Calculated properties

iridium (Ir) in Fm-3m, #225, Ir-site Y impurity at the 60° dislocation (b = 1/2⟨110⟩), b = 1/2⟨110⟩, line direction ⟨110⟩, slip plane (111), defect spacing of 8.1 Å along the line by PBEsol -> shortest interatomic distance to Y in the bulk crystal 2.73 Å, Löwdin charge of Y in the bulk -0.42 e